DFT results

Compound	Space group	Case	Functional	Remark	Result
C11b Ti2Pd	-	vanadium-for-Pd substitution, 1 in 9	r2SCAN+D3(BJ)-ATM	-	mean density of states in a window of roughly ±0.4 eV centred on EF 0.758 states/eV per atom; near-EF spin polarization -6.10 %; total spin moment per cell 3.556 Bohr magnetons; maximum site-projected spin moment 2.299 Bohr magnetons
monoclinic Ta3MoAs3P	Cm	neutral Ta vacancy (site 3 of 3), 24-atom cell	r2SCAN+SOC	-	mean density of states in a window of roughly ±0.4 eV centred on EF 0.337 states/eV per atom
rhombohedral Ag3PO4	R3c	neutral H interstitial, 32-atom cell	DFT-PBEsol	-	maximum change in position of a host atom 0.951 Å
tetragonal La8As5P	I-4	neutral As vacancy (site 2 of 2), 28-atom cell, from the pure elements	hybrid DFT (HSE06)	doubtful: it includes the strain energy of another functional's geometry	formation energy E_f 4.2 eV